Crystal  Space group  System  Theory  Remark  Result
CuAlSe2 (copper aluminum selenide)  No. 160  -  DFT-r2SCAN  -  E_f -0.66 eV atom⁻¹
AgCuGa2Te3Se  No. 1  P1 order with 50% unlike pairs  DFT-PBEsol  -  average volume per atom 27.1 Å3/atom
TiSn3S4Te4  No. 5  -  BEEF-vdW  -  N(E) within ~0.4 eV of E_F 0.399 states/eV per atom
Bi8Te3  No. 166  -1% biaxial strain in the (0001) plane  DFT-PBEsol  -  strain-induced change in total energy 1.462 meV atom⁻¹; average in-plane normal stress (+ tensile, − compressive) -0.682 GPa
TiAg  No. 166  -  PBEsol+DMFT  -  largest screened d-shell local moment in the paramagnetic phase 0.369 Bohr magnetons; largest instantaneous d-shell moment m_inst 1.736 Bohr magnetons; QP mass enhancement 1.298
Sn4PbSi3  No. 38  on the lattice of Sn4GeSi3  v2-sregTM  -  computed band gap 0.00 eV
TaNiPt  No. 12  at 4.5 GPa  DFT-PBEsol  -  average volume per atom 14.3 Å3/atom
Pd3Ga  No. 194  -  MACE-MPA-0 (machine-learned potential)  -  E_f -0.47 eV atom⁻¹
Li2PbMnCl6  No. 2  spins up-up-down  CAM-B3LYP  -  computed band gap 7.56 eV
ordered InSnSb0.25P0.75  No. 215  -  DFT-r2SCAN  doubtful  N(E) within ~0.4 eV of E_F 0.369 states/eV per atom
ordered Mg0.75Zn0.125Cd0.125Pt  No. 65  -  optPBE-vdW  doubtful: it includes the strain energy of another functional's geometry  E_f -0.78 eV atom⁻¹
Pb4N2HCl  No. 166  -  DFT-PBEsol  -  N(E) within ~0.2 eV of E_F 0.197 states/eV per atom
CsVCl6  F-43m  -  GW (G0W0 from r2SCAN)  -  computed band gap 3.50 eV
BaIn2O4  No. 166  -  r2SCAN+D4  doubtful  directionally averaged hole effective mass (harmonic mean) 2.705 m_0
SrYMg4Pt2  No. 38  +2% uniaxial strain along [100]  HSE03  -  computed band gap 0.00 eV
La2RhCuB2N2  P-4m2  -  PBEsol+DMFT  -  largest screened d-shell local moment in the paramagnetic phase 0.040 Bohr magnetons; largest instantaneous d-shell moment m_inst 1.216 Bohr magnetons; QP mass enhancement 1.021